Computed values

Formula & Space group & System & Method & Result \\
\hline
CuBa3N2O & P4/mmm & - & LDA & volume 20.1 Å³/atom \\
SnMg2SiN4 & I-42m & -1.5% uniaxial deformation along [100] & PBEsol & static dielectric constant 9.6 \\